Simulation summary

## hydroxylated wurtzite ZnO(0001) with a bridging OH density of 5.6 × 10¹⁴ cm⁻², surface Zn atom (bonded to 3 O, and to N of the adsorbate; 1.1 Å below the adsorbate-free surface's top heavy atom) beside the adsorbed product of the step O-Sn(iPr)(NMe2)2* + H2O → O-Sn(iPr)(NMe2)(OH)* + HNMe2 (earlier: Sn(iPr)(NMe2)3 binds at O-H and loses NMe2 as HNMe2), coverage = 0.92/nm2
PBEsol ΔSCF on r2SCAN+rVV10 geometries results
remark: its lab check passed, but had no case like this; the slab has an unscreened polarization field; the slab's own field lowers the top's lines by roughly 0.2 eV against the substrate's; the product may have lower forms
core-level Zn 2p3/2 binding-energy shift (relative to the substrate's own line): 0.21 eV